Computed values

AuSbCl6 (space group P-1)
functional: r2SCAN+rVV10 shifted to the HSE06 gap
principal index of refraction at λ = 589 nm with vibration direction 43° from c: 2.01
589 nm refractive index along an indicatrix axis inclined at 53° to a: 2.20
refractive index at 589 nm in a direction 32° from the b axis: 4.22

MnP4O12 (space group P21/c)
functional: r2SCAN+U shifted to the HSE06 gap
principal index of refraction at λ = 589 nm with vibration direction 9° from c: 1.83
refractive index at 589 nm for light polarized along b: 1.87
refractive index (589 nm, nearly ⊥ bc plane): 1.88

Ba3SiI2 (space group Fddd)
functional: r2SCAN+rVV10 shifted to the HSE06 gap
refractive index at 589 nm for light polarized along a: 2.63
refractive index at 589 nm for light polarized along b: 2.36
refractive index for 589 nm light polarised parallel to the c-axis: 2.41

C2H5ClN4 (space group P21/c)
functional: r2SCAN+rVV10 shifted to the HSE06 gap
refractive index for 589 nm light polarised parallel to the c-axis: 1.58
refractive index at 589 nm for light polarized along b: 1.72
RI (589 nm, ⊥ bc plane): 1.75